First-principles data

We ran PBEsol on r2SCAN+rVV10 geometries on an m-HfO₂ (001) slab in vacuum (P21/c, 6 cation layers) (2×1 cell, bare, doped with 1 Si for Hf per 53 Å² cell, dopants in the second cation layer) (remark: not checked against measurements) and found that its silicon doping energy ΔE for film + SiO2 (α-cristobalite) → doped film + HfO₂ (monoclinic) is 1.060 eV per Si and its doping-induced shift of the dopant-side vacuum level relative to the far-side vacuum level is -0.20 eV.
We ran r2SCAN with half a core hole on an O atom (neighbours Ga at 1.88 Å (which has 4 O), Ga at 1.92 Å (5 O), In at 2.11 Å (4 O); 3.41 Å from the defect) at an O vacancy (charge 0; the missing O was bonded to 2 In and 2 Zn; nearest metals In at 1.8 Å, In at 2.2 Å, Zn at 2.5 Å and Zn at 2.6 Å) in underdense amorphous InGaZnO₄ of density 5.24 g/cm³ (broadening of 1 eV, energy axis shifted so the ZnO peak matches experiment) (remark: such values missed their lab check; a learned potential made the glass) and found that its rising-edge energy at 0.25 Mb in the O K-edge absorption spectrum is 530.82 eV, its centre of gravity of the oxygen K-edge X-ray absorption spectrum over 528–548 eV is 539.07 eV, its X-ray absorption peak energy Ep (O K edge, 1st of 4 peaks) is 532.0 eV, its energy of the 2nd of 4 peaks in the O K-edge XANES is 535.5 eV, its photon energy at the 3rd of 4 O K-edge absorption maxima is 537.6 eV and its energy of the 4th of 4 peaks in the oxygen K-edge X-ray absorption spectrum is 543.8 eV.